DFT results

Compound; Symmetry; Theory; Result
Ac3CmZr4O14; R-3m, rhombohedral; r2SCAN meta-GGA; "m*_DOS (electrons) 0.52 mₑ; CB effective density of states at 300 K 9.3e+18 cm^-3; energy difference from the first conduction band to the next with the same spin 0.20 eV; energy distance to the bottom of the conduction band of opposite spin 0.10 eV; effective mass of holes 9.6 mₑ; density of states effective mass of holes 9.9 mₑ"
Ba8Y4CuW3O24; I4/mmm, tetragonal; r2SCAN meta-GGA; "m*_DOS (electrons) 1.6 mₑ; CB effective density of states at 300 K 5e+19 cm^-3; energy difference from the first conduction band to the next with the same spin 0.15 eV; effective mass of holes 12 mₑ; density of states effective mass of holes 6.7 mₑ; N_v at 300 K 4.3e+20 cm^-3"